DFT results

| Formula | Symmetry | Case | Theory | Remark | Result |
|---|---|---|---|---|---|
| SiMe2(NMe2)2 adsorbed on amorphous InGaZnO4 with 6.9 OH per nm² | - | molecular adsorbate, areal density 0.86 nm⁻² | r²SCAN+rVV10 | one small patch, and a learned potential made the glass; the surface is metastable, as it has a lower form; a bond of the surface opens | closest bonding distance of adsorbate N to surface Zn 2.13 Å; d_min(H···N) for O-H···N hydrogen bonds donated by the surface 1.73 Å; largest Si-N bond length change, adsorbed minus free molecule 0.092 Å; largest C-N bond length change, adsorbed minus free molecule 0.045 Å; largest Si-C bond length change, adsorbed minus free molecule -0.021 Å |
| a-SiO₂ surface at a coverage of 4.1 OH/nm² | - | band of the rock of CH3 bonded to Si (the highest in wavenumber of 3 such; 2 modes per cell) at the reacting site after the step O-H* + SiMe3(NMe2) → O-SiMe2(NMe2)* + CH4, 1.5 nm² surface cell | GGA-PBEsol | not checked against measurements; one small patch, and a learned potential made the glass; the product may have lower forms | IIR per cell (E ⊥ surface) 32 km/mol |
| CHC adlayer on the Ir(211) surface | - | supercell area of 1.09 nm² | optB88-vdW//rev-vdW-DF2 | at best metastable in rev-vdW-DF2 | mean formation energy per adsorbate at 10.1 per nm², against CH₄(g) and H₂(g) 3.00 eV |
| sublimation 1/2 Ti2(OiPr)6Cl2(s) → TiC9ClH21O3(g) | - | molecules packed in space group P43212, Z(primitive) = 4 | rev-vdW-DF2 | this method missed its lab check on differences between like compounds; probably too high, as the crystal has no thermal expansion or disorder; a very soft mode may overstate the entropy and pressure | subl. entropy (298 K, 1 bar) 277 J/(mol K) |
| uncovered (0001) face of ruthenium | - | Si atom (in H3NSi3; bonded to H and N, and to 3 Ru of the surface) of reacted trisilylamine (split into H6NSi3 (on Ru) and 3 × H (on Ru)), adsorbate coverage of 0.99 per nm² | r²SCAN on r²SCAN+rVV10 geometries | other products may be lower | ground-state QTAIM charge of Si 2.00 e; Bader charge on core-ionised Si, counting the hole's positive charge 1.06 e; Bader electrons gained by the adsorbate upon core-hole creation (overestimates the charge transfer) 1.56 |
| hydroxylated m-HfO₂(1̄11) surface (OH coverage: 2.3 nm⁻² terminal, 2.3 nm⁻² bridging) | - | band of the Hf-Cl stretch of Cl bonded to Hf (one mode per cell) at the reacting site after the step (O)2HfCl2* + H2O → (O)2HfCl(OH)* + HCl (earlier: HfCl4 binds at O-H and loses Cl as HCl, then the grafted group loses Cl as HCl to another O-H), 1.3 nm² surface cell | rev-vdW-DF2 | the product may have lower forms | bond length averaged over the stretching bonds 2.367 Å |
| Cu | Fm-3m | cleavage through a sheet of Ti on Cu sites in the (111) plane, 4.52 Ti per nm² or 1 per 4 primitive cells of the plane, neutral cell, cut between atomic planes 2.06 Å apart | r²SCAN | not checked against measurements | change in unrelaxed cleavage energy per Ti atom with respect to the pristine crystal -0.04 eV; σ_max of the rigid traction–separation curve 22.0 GPa; relative change in peak traction with respect to the pure crystal -1.0 % |
| Si adatom layer on the (111) face of molybdenum | - | supercell area of 1.2 nm² | RPBE//rev-vdW-DF2 | - | mean formation energy per adsorbate at 0.8 per nm², against SiH₄(g) and H₂(g) -1.67 eV; mean formation energy per adsorbate at 5.8 per nm², against SiH₄(g) and H₂(g) -1.76 eV; mean formation energy per adsorbate at 6.7 per nm², against SiH₄(g) and H₂(g) -1.58 eV; mean formation energy per adsorbate at 8.3 per nm², against SiH₄(g) and H₂(g) -1.31 eV; mean formation energy per adsorbate at 11.6 per nm², against SiH₄(g) and H₂(g) -0.99 eV; mean formation energy per adsorbate at 14.1 per nm², against SiH₄(g) and H₂(g) -0.83 eV |
| gaseous CBrI2⁺ | - | singlet, cation of: bromodiiodomethyl radical | ωB97X-D3(BJ) | - | C Hirshfeld charge -0.02 e; Br Hirshfeld charge 0.28 e; per-atom I Hirshfeld charge 0.37 e |
| baddeleyite (zirconium oxide) | - | oxygen–zirconium divacancy (Va_{O}–Va_{Zr}), charge -1, spin 1/2, on the O site with 3 Zr at a mean 2.09 Å, about C1 symmetry, nucleus: Zr with 7 O at 2.02 to 2.29 Å, 2.15 Å from the atom with the most spin | r²SCAN on HSE06 geometries | this charge is never the stable one | ⁹¹Zr quadrupole coupling constant CQ -20.8 MHz; site spin magnetisation (Voronoi-cell integration) -0.013 electrons |
| elemental silicon-I | - | substitutional tin atom complexed with a substitutional zinc atom (Sn_{Si}–Zn_{Si}), charge -1, spin 1/2, about C3v symmetry, nucleus: Zn with 3 Si at 2.33 to 2.34 Å and 1 Sn at 2.66 Å, part of the defect, 2.66 Å from the atom with the most spin | HSE | - | CQ(⁶⁷Zn) 43.5 MHz; EFG asymmetry parameter η 0.00; site spin magnetisation (Voronoi-cell integration) 0.153 electrons; PAW-sphere s spin population of the atom 0.003 electrons; atomic p spin population ρp (PAW sphere) 0.057 electrons; integrated d spin density inside the atomic PAW sphere 0.009 electrons |